Computed values

| formula | system | method | isotropic ¹³C hyperfine coupling a [MHz] | axial ¹³C hyperfine coupling b (A∥ = a + 2b) [MHz] | net spin on the atom (in its Voronoi cell) [electrons] |
|---|---|---|---|---|---|
| 4H-silicon carbide | Al-vacancy pair (AlSi–VC), 4H polytype, charge -2, spin 1/2, on the hexagonal site of Si and the quasi-cubic site of C, about Cs symmetry, nucleus: C with 3 Si at 1.84 to 1.86 Å and 1 Al at 2.05 Å, 3.57 Å from the atom with the most spin, mean of 2 alike | DD-PBE0 on HSE06 geometries | 11.7 | 1.90 | 0.018 |